[r2SCAN meta-GGA] monoclinic CsCmW2O8 in C2/c: size of the spin moment μS per curium atom with spin-orbit interaction included = 6.27 Bohr magnetons
[r2SCAN meta-GGA] Y4NpP5 in Immm: Np-projected spin moment magnitude from a calculation with spin-orbit coupling = 3.28 Bohr magnetons
[r2SCAN+rVV10] Sr3Pa2PuP6 in C2/m: Pa-projected spin moment magnitude from a calculation with spin-orbit coupling = 0.17 Bohr magnetons, Pu-projected spin moment magnitude from a calculation with spin-orbit coupling = 4.53 Bohr magnetons, net spin magnetic moment including spin–orbit interaction = 5.40 μB per formula unit
[r2SCAN+rVV10] monoclinic Cs2PaU2S6 in C2/m: Pa-projected spin moment magnitude from a calculation with spin-orbit coupling = 0.92 Bohr magnetons, U-projected spin moment magnitude from a calculation with spin-orbit coupling = 2.34 Bohr magnetons, net spin magnetic moment including spin–orbit interaction = 6.71 μB per formula unit
[r2SCAN+rVV10] monoclinic BiIn2CrS6 in P21/m: Cr-projected spin moment magnitude from a calculation with spin-orbit coupling = 2.66 Bohr magnetons
[r2SCAN+U] triclinic MnFe3Sb2(PO4)6 in P1: Mn-projected spin moment magnitude from a calculation with spin-orbit coupling = 3.31 Bohr magnetons, net spin magnetic moment including spin–orbit interaction = 1.00 μB per formula unit
[r2SCAN+rVV10] trigonal Eu2GeI6 in P-31m: Eu-projected spin moment magnitude from a calculation with spin-orbit coupling = 6.90 Bohr magnetons, net spin magnetic moment including spin–orbit interaction = 13.96 μB per formula unit
[r2SCAN+rVV10] monoclinic KBeVTe3 in P21/m: V-projected spin moment magnitude from a calculation with spin-orbit coupling = 2.09 Bohr magnetons, net spin magnetic moment including spin–orbit interaction = 2.02 μB per formula unit